Simulation summary

Crystal	Space group	System	Functional	Remark	Result
orthorhombic Mo3Ag	Cmmm	-	hybrid DFT (HSE06)	-	calculated band gap 0.00 eV
trigonal Ru4Rh	P-3m1	-	DFT (r2SCAN)	-	lattice constant a 2.704 Å; lattice constant c 21.38 Å; density 12.44 g/cm³; mean distance to the nearest neighbour 2.633 Å; shortest distance between two atoms 2.616 Å
Nb3V3CoRh	R3	-	DFT (PBEsol)	-	energy of formation -0.18 eV per atom
Sr2RuRhGe2	P-4m2	neutral Rh-on-Ge antisite, 24-atom cell, from the pure elements	DFT (r2SCAN)	-	defect formation energy 2.19 eV
tetragonal Nb4VIr5	P4/mmm	(110)-oriented surface, d_slab = 4.0 Å	HSE12	doubtful	density of states within about 0.2 eV of the Fermi level 0.667 states/eV per atom
trigonal In5AlP2As4	P3m1	-	DFT (r2SCAN)	-	energy of formation -0.40 eV per atom
orthorhombic WRu6Al5	Cmmm	(010)-oriented surface, d_slab = 6.3 Å	DFT (r2SCAN)	-	density of states within about 0.2 eV of the Fermi level 0.625 states/eV per atom
tetragonal RbKNaReO4	I-4	-	DFT (PBEsol)	-	density 4.655 g/cm³; mean distance to the nearest neighbour 2.124 Å; lattice constant a 6.105 Å; lattice constant c 7.615 Å; mean distance from K to its 4 nearest neighbours 2.676 Å; mean distance from Na to its 4 nearest neighbours 2.338 Å
Heusler TiNi2Sn	-	Ti-site Hf (HfTi), 1 in every 8 substituted	PET-MAD-S 1.6 (machine-learned potential)	-	substitution energy -0.07 eV
Pb6SnSe4Te3	Cm	Al substituting for Pb (site 3 of 6), 1 in 18	DFT (PBEsol)	-	lattice constant a 7.576 Å; lattice constant b 4.391 Å; lattice constant c 25.11 Å; mean distance from the doped site to its 6 nearest neighbours 2.780 Å; change in volume per atom -1.507 %
monoclinic Ti3RhCo8	P2/m	-	r2SCAN+rVV10	doubtful	energy of formation -0.25 eV per atom
ThNAt	P4/nmm	sheet, 2 layers	HSE06+D3(BJ)	-	electron affinity 2.49 eV
tetragonal La2PdCu3As4	P-4m2	La-site Y (YLa), 1 in every 8 substituted	r2SCAN+SOC	doubtful: it includes the strain energy of another functional's geometry	substitution energy 0.76 eV
orthorhombic zinc silicon nitride	Pna21	Si-site Sb (SbSi), 1 in every 8 substituted	hybrid DFT (HSE06)	-	substitution energy 6.70 eV
trigonal Mn2CoO6	P-31m	-	DFT (r2SCAN)	doubtful: it includes the strain energy of another functional's geometry	energy of formation -1.61 eV per atom
UO2F2	R-3m	sheet, 4 layers	HISS	-	electron affinity 4.77 eV